{"formula": "hexagonal VSe", "sg": "No. 194", "case": "using the VP cell parameters", "xc": "PBE", "ρ0λ along c [10⁻¹⁶ Ω m²]": 7.076}
{"formula": "orthorhombic Mg3FeF8", "sg": "No. 65", "xc": "PBEsol", "enthalpy of formation [eV per atom]": -3.1}
{"formula": "Hf3S5Te", "case": "two-dimensional crystal, in-plane strain: +3%, biaxial", "xc": "PET-OMat-S+D3(BJ) (machine-learned potential)", "remark": "without LO-TO splitting", "top zone-centre optical mode [1/cm]": 303}
{"formula": "cubic ScAs", "sg": "No. 225", "case": "using the ScP cell parameters", "xc": "r2SCAN", "DOS(EF) [states/eV per atom]": 0.114, "G_VRH [GPa]": 72.69, "VRH-averaged elastic modulus E [GPa]": 183.2, "elastic constant C11 [GPa]": 292.6, "elastic constant C12 [GPa]": 44.62, "elastic constant C44 [GPa]": 50.06}